Within HSE06-D3(BJ)//r2SCAN+rVV10, the reaction O-WF5* + AlEt3 → O-WEtF4* + AlEt2F (ligand swap with a co-reactant; following O-H* + WF6 → O-WF5* + HF; the grafted W is bonded to one O of the surface) on hydroxylated α-cristobalite SiO₂(101) with 4.9 single silanols per nm² (1.63 nm² surface cell) (remark: not checked against measurements; the saddle covers only part of the step) is found to have an activation barrier relative to the adsorbed state of 0.63 eV, a ΔE_TS with reactants at infinite separation as reference of -0.69 eV, a reverse activation energy from the adsorbed products of 1.35 eV and an overall activation energy, largest rise from any state to a later one, with desorption included of 1.49 eV.

Within HSE06-D3(BJ)//r2SCAN+rVV10, the reaction SiH3CH3(g) → SiH2CH3* + H* (dissociative adsorption) at the two atoms of the upper terrace's last dimer (bare Si and bare Si) on clean, stepped (001) surface of silicon (2×1, SB steps, rebonded edge) (4.73 nm² surface cell) (remark: r2SCAN+rVV10 missed its lab check on barriers; a structure isn't fully relaxed; the steps were kept buckled, though a level form with spins is lower in some methods) is found to have an activation barrier relative to the adsorbed state of 0.21 eV and an overall activation energy, largest rise from any state to a later one of 0.21 eV.